DFT results

- Co2NiAl3 in P4/mmm: PBEsol DOS within ~0.2 eV of E_F 0.586 states/eV per atom
- Pt5CuP in P4/mmm, -2.4% uniaxial strain along [100]: BEEF-vdW DOS within ~0.2 eV of E_F 0.784 states/eV per atom, energy relative to the unstrained structure 3.130 meV/atom, uniaxial tensile stress (negative in compression) -2.640 GPa
- Pb4HgSe5 in I4/mmm: PBEsol volume per atom 27.4 Å³/atom
- Na2HgSnCl6 in R3: GW (G0W0 from HSE06) calculated lowest direct bandgap 3.983 eV
- Hf2Te in Cmcm: PET-OMat-S (machine-learned potential) formation energy -0.29 eV/atom
- MnTiVS4 in Cm: PET-OMat-S (machine-learned potential) lowest zone-centre optic mode frequency (negative when imaginary) 101.2 cm-1
- H2TeNF5 in P21: PBEsol+D3 harmonic mean of the directional hole effective masses 4.657 mₑ
- Bi4Te4SeS in P2/m, -2.25% uniaxial strain along [010], other dimensions held: PBEsol0 calculated band gap 1.38 eV
- PbSi5CGe5 in P3m1: r2SCAN volumetric mass density 4.794 g/cm^3, mean nearest-neighbor separation 2.310 angstrom, lattice parameter a 3.874 angstrom, unit cell dimension c 19.26 angstrom, Pb-site bond length averaged over the 4 nearest neighbours 2.622 angstrom
- Nb2MoIr in P4/mmm: LAK (remark: doubtful: it includes the strain energy of another functional's geometry) formation energy -0.32 eV/atom
- Y2Ag2MgGa2 in P-1, C2/m order: HSE06 DOS within ~0.4 eV of E_F 0.445 states/eV per atom
- ordered Si0.5Sn0.5 in I-4, -1.6% biaxial strain in the (001) plane: GLLB-SC effective mass of electrons 0.26 mₑ